DFT results

Q: What does PBEsol on HSE06 geometries give for a silver-for-silicon substitution in beta-silicon nitride (charge +1, spin 2, about Cs symmetry, nucleus: Si with 4 N at 1.71 to 1.76 Å, 1.76 Å from the atom with the most spin, the lower in axial coupling's size of 2 such) (remark: the ground state is unsure; the isotropic part lacks core polarization)?
A: The isotropic ²⁹Si hyperfine coupling a is 3.97 MHz and the axial ²⁹Si hyperfine coupling b (A∥ = a + 2b) is -0.31 MHz.

Task: estimate the PBEsol on HSE06 geometries result for the indium-selenium pair (In(Si)–Se(Si)) in silicon (charge 0, spin 1/2, about C3v symmetry, nucleus: Si with 4 Si at 2.35 to 2.36 Å, 5.82 Å from the atom with the most spin, mean of 6 alike) (remark: probably depends on the cell's size; the isotropic part lacks core polarization).
Answer: isotropic ²⁹Si hyperfine coupling a -20.2 MHz and axial ²⁹Si hyperfine coupling b (A∥ = a + 2b) -0.45 MHz

Task: estimate the PBEsol on HSE06 geometries result for the magnesium-oxygen pair (Mg(Si)–O(i)) in 4H-silicon carbide (P6_3mc, No. 186) (4H polytype, charge -1, spin 1/2, on the quasi-cubic site of Si, about Cs symmetry, nucleus: Si with 4 C at 1.81 to 1.88 Å, 1.81 Å from the atom with the most spin, mean of 2 alike) (remark: the isotropic part lacks core polarization).
Answer: isotropic ²⁹Si hyperfine coupling a 23.0 MHz and axial ²⁹Si hyperfine coupling b (A∥ = a + 2b) 0.53 MHz

Q: What does r²SCAN on HSE06 geometries give for the gallium-potassium pair (Ga(Si)–K(i)) in quartz (silica) (P3_221, No. 154) (charge +1, spin 1/2, about C1 symmetry, nucleus: Si with 4 O at 1.60 to 1.62 Å, 3.53 Å from the atom with the most spin) (remark: HSE06, which gave the structure, may spread the hole too far; the isotropic part lacks core polarization)?
A: The isotropic ²⁹Si hyperfine coupling a is 10.4 MHz and the axial ²⁹Si hyperfine coupling b (A∥ = a + 2b) is -0.35 MHz.

Task: estimate the r²SCAN on HSE06 geometries result for an iron-for-silicon substitution in zincblende SiGe (F-43m, No. 216) (an ordered alloy, charge 0, spin 2, about C3v symmetry, nucleus: Si with 4 Ge at 2.39 to 2.40 Å, 7.86 Å from the atom with the most spin, mean of 6 alike) (remark: a mean over unlike nuclei or directions; the isotropic part lacks core polarization).
Answer: isotropic ²⁹Si hyperfine coupling a -1.71 MHz and axial ²⁹Si hyperfine coupling b (A∥ = a + 2b) -0.35 MHz

Task: estimate the PBEsol on HSE06 geometries result for B on Si's site next to Ti on Hf's site in HfSiO4 (I41/amd) (charge 0, spin 1/2, about Cs symmetry, nucleus: Si with 4 O at 1.62 to 1.64 Å, 3.14 Å from the atom with the most spin) (remark: a lower, rearranged state exists; the isotropic part lacks core polarization).
Answer: isotropic ²⁹Si hyperfine coupling a 3.19 MHz and axial ²⁹Si hyperfine coupling b (A∥ = a + 2b) -0.33 MHz

Task: estimate the HSE06 hybrid DFT result for B on Si's site next to C on N's site in Si2N2O (Cmc21) (charge -1, spin 1/2, about C1 symmetry, nucleus: Si with 1 O at 1.63 Å and 3 N at 1.70 to 1.74 Å, 4.2 Å from the atom with the most spin) (remark: the isotropic part lacks core polarization).
Answer: isotropic ²⁹Si hyperfine coupling a -7.89 MHz and axial ²⁹Si hyperfine coupling b (A∥ = a + 2b) -0.69 MHz

Task: estimate the PBEsol on HSE06 geometries result for Be on C's site next to Si on C's site in C (Fd-3m) (charge -1, spin 1/2, about C3v symmetry, nucleus: Si with 3 C at 1.75 Å and 1 Be at 1.86 Å, part of the defect and with the most spin) (remark: the isotropic part lacks core polarization).
Answer: isotropic ²⁹Si hyperfine coupling a -515 MHz and axial ²⁹Si hyperfine coupling b (A∥ = a + 2b) -54.9 MHz

Q: What does DD-PBE0 on HSE06 geometries give for the silicon-yttrium pair (Si(Ge)–Y(Ge)) in alpha-quartz germanium dioxide (P3_121, No. 152) (charge 0, spin 1/2, about C1 symmetry, nucleus: Si with 4 O at 1.58 to 1.64 Å, part of the defect, 3.66 Å from the atom with the most spin) (remark: a lower, rearranged state exists; the isotropic part lacks core polarization)?
A: The isotropic ²⁹Si hyperfine coupling a is 0.32 MHz and the axial ²⁹Si hyperfine coupling b (A∥ = a + 2b) is -0.30 MHz.

Q: What does PBEsol on HSE06 geometries give for an yttrium-for-zirconium substitution in tetragonal zirconium silicate (I4_1/amd, No. 141) (charge 0, spin 1/2, about C1 symmetry, nucleus: Si with 4 O at 1.61 to 1.66 Å, 2.93 Å from the atom with the most spin) (remark: the defect's images may have set the spin's place; the isotropic part lacks core polarization)?
A: The isotropic ²⁹Si hyperfine coupling a is 10.8 MHz and the axial ²⁹Si hyperfine coupling b (A∥ = a + 2b) is -0.44 MHz.